Simulation summary

Crystal	Case	Theory	Remark	Result
product state of Mo(cht)(CO)3 → Mo(cht)(CO)2* + CO on amorphous HfO2 with 6.7 OH per nm²	reaction Mo(cht)(CO)2* + H2 → MoH(CO)2(cht·H)*, 1.19 nm² supercell, gas pressure 10 Pa	transition-state theory on r2SCAN+rVV10	not checked against measurements; a barrierless path may exist; a lower path may exist; one patch of a glass that a learned potential made; the precursor's own reaction is doubtful; the product can fall back, so it assumes a further step that takes 1 s; the reference surface relaxed to a lower form; the saddle may be that of another motion; the surface rearranged as it relaxed	lg(r_net / s⁻¹) per site, competing pathways excluded, T = 150 °C -15.5; lg(r_net / s⁻¹) per site, competing pathways excluded, T = 250 °C -14.3; lg(r_net / s⁻¹) per site, competing pathways excluded, T = 350 °C -13.7; lg(r_net / s⁻¹) per site, competing pathways excluded, T = 450 °C -13.3
clean (100) surface of TiN	reaction MoCl5 → MoCl4* + Cl* at a full inhibitor layer of benzaldehyde (bound by benzaldehyde → benzaldehyde*; 2.2 per nm²), less one molecule per cell,, 1.78 nm² supercell, gas pressure 10 Pa	transition-state theory on rev-vdW-DF2//r2SCAN+rVV10	not checked against measurements; an unconfirmed saddle; its electronic state is in doubt; other bonds change too; the inhibitors move aside, over an unknown barrier; the product can fall back, so it assumes a further step that takes 1 s; with estimated vibrations	lg(r_net / s⁻¹) per site, competing pathways excluded, T = 250 °C 0.4; lg(r_net / s⁻¹) per site, competing pathways excluded, T = 400 °C 0.4; lg(r_net / s⁻¹) per site, competing pathways excluded, T = 550 °C 0.4
bare Ru(0001)	reaction [C2H3O2]* + Ru(acac)3 → acac* + [C2H3O2]Ru(acac)2* (Ru(acac)3 = tris(acetylacetonato)ruthenium) at a full inhibitor layer of acetic acid (bound by AcOH → C2H3O2* + ½ H2; 7.6 per nm²), 1.57 nm² cell, gas at 10 Pa	transition-state theory on optB88-vdW//r2SCAN+rVV10	not checked against measurements; a structure isn't fully relaxed; a surface atom is drawn up, over an unknown barrier; from a constrained structure, not a true saddle; the final products' energy is unknown; with estimated vibrations	lg(r_net / s⁻¹) per site, competing pathways excluded, T = 150 °C -65.5; lg(r_net / s⁻¹) per site, competing pathways excluded, T = 250 °C -54.4; lg(r_net / s⁻¹) per site, competing pathways excluded, T = 350 °C -46.8
a-SiO2 slab with 4.1 surface OH per nm²	reaction C10H23Si* + H2 → C10H24Si + H* at a full inhibitor layer of (dimethylamino)dimethyl(octyl)silane (bound by SiMe2(nOct)(NMe2) + H* → SiC10H23* + C2H7N; 2.8 per nm²), 1.45 nm² supercell, gas pressure 10 Pa	transition-state theory on HSE06-D3(BJ)//r2SCAN+rVV10	r2SCAN+rVV10 missed its lab check on layers' densities and losses; crowded by its periodic images; one patch of a glass that a learned potential made; the reference surface relaxed to a lower form; the slab has a lower form	lg(r_net / s⁻¹) per site, competing pathways excluded, T = 150 °C -26.8; lg(r_net / s⁻¹) per site, competing pathways excluded, T = 250 °C -21.2; lg(r_net / s⁻¹) per site, competing pathways excluded, T = 350 °C -17.4; lg(r_net / s⁻¹) per site, competing pathways excluded, T = 450 °C -14.7
bare W(110) slab	reaction HfCp(NMe2)3 → C11H22HfN3* + H* (by C-H scission; HfCp(NMe2)3 = (cyclopentadienyl)tris(dimethylamido)hafnium) at a full inhibitor layer of aniline (bound by aniline → C6H6N* + ½ H2; 2.7 per nm²), 1.48 nm² supercell, gas pressure 10 Pa	transition-state theory on optB88-vdW//r2SCAN+rVV10	not checked against measurements; a product has no bond to the surface, and might desorb; assumes that the H is carried off; with estimated vibrations	lg(r_net / s⁻¹) per site, competing pathways excluded, T = 150 °C -8.9; lg(r_net / s⁻¹) per site, competing pathways excluded, T = 250 °C -8.6; lg(r_net / s⁻¹) per site, competing pathways excluded, T = 350 °C -8.3
bare Cu(111) slab	reaction [C4H9O3P]H* + HfI4 → [C4H9O3P]HfI3* + HI at a full inhibitor layer of butylphosphonic acid (bound by BuPO3H2 → PC4H10O3* + ½ H2; 5.4 per nm²), 1.48 nm² supercell, gas pressure 10 Pa	transition-state theory on rev-vdW-DF2//r2SCAN+rVV10	not checked against measurements; from a constrained structure, not a true saddle; the final products' energy is unknown; with estimated vibrations	lg(r_net / s⁻¹) per site, competing pathways excluded, T = 150 °C -44.3; lg(r_net / s⁻¹) per site, competing pathways excluded, T = 250 °C -36.1; lg(r_net / s⁻¹) per site, competing pathways excluded, T = 350 °C -30.5
bare Mo(110)	reaction C3H8N* + H2 → NMe3 + H* at a full inhibitor layer of trimethylamine (bound by NMe3 → C3H8N* + ½ H2; 3.3 per nm²), 1.54 nm² cell, gas at 10 Pa	transition-state theory on optB88-vdW//r2SCAN+rVV10	r2SCAN+rVV10 missed its lab check on layers' densities and losses; the loss may only thin the layer; the saddle may be that of another motion	lg(r_net / s⁻¹) per site, competing pathways excluded, T = 150 °C -6.1; lg(r_net / s⁻¹) per site, competing pathways excluded, T = 250 °C -2.3; lg(r_net / s⁻¹) per site, competing pathways excluded, T = 350 °C 0.2; lg(r_net / s⁻¹) per site, competing pathways excluded, T = 450 °C 1.4